First-principles data

Task: estimate the DD-PBE0 result for an O vacancy holding one H in amorphous In-Ga-Zn oxide (In:Ga:Zn = 4:1:1) (mean over sites) (remark: a learned potential made the glass; not checked against measurements).
Answer: ΔE$_{r}$ per H, empty vacancy (charge 0) + H$_{2}$(g) → filled vacancy (charge +1), Fermi level at the conduction-band minimum, negative = exothermic -0.30 eV and ΔE$_{r}$ per H, empty vacancy (charge +2) + H$_{2}$(g) → filled vacancy (charge +1), Fermi level at the conduction-band minimum, negative = exothermic -0.23 eV

Task: estimate the DFT-r2SCAN result for substitutional N next to substitutional Te in silicon (charge +1, C3v symmetry, atom: the defect's N, with 3 Si as neighbours).
Answer: single-atom spring constant k$_{max}$ along the stiffest direction with all other atoms clamped 19.3 eV/Å², middle eigenvalue of the on-site force-constant matrix with all other atoms held fixed 18.9 eV/Å² and lowest eigenvalue of the single-atom Hessian (all other atoms frozen) 6.32 eV/Å²

Task: estimate the DFT-HSE06 result for hexagonal Ba$_{5}$Ga$_{5}$Pb [P$\bar{6}$m2, No. 187] (cell and coordinates from the r²SCAN meta-GGA).
Answer: ballistic-limit conductance per cross-sectional area, current crossing the (0001) plane 0.155 ×10¹⁵ S/m², ballistic-limit conductance per cross-sectional area, current crossing the (10$\bar{1}$0) plane 0.196 ×10¹⁵ S/m², ballistic-limit conductance per cross-sectional area, current crossing the (11$\bar{2}$0) plane 0.208 ×10¹⁵ S/m² and ballistic-limit conductance per cross-sectional area, current crossing the (10$\bar{1}$1) plane 0.205 ×10¹⁵ S/m²

Q: What does rev-vdW-DF2 with HSE06 band edges give for a Ti dopant on a Cd site in wurtzite cadmium selenide (chemical potentials referenced to the elemental phases) (remark: not checked against measurements)?
A: The energy of defect formation with the Fermi level at the gap centre is -0.93 eV and the stable charge state q at midgap E$_{F}$ is 2 e.